Cs₂MgI₂Cl₄ (space group P4/mmm) / HSE06 / calculated band gap: 3.0 eV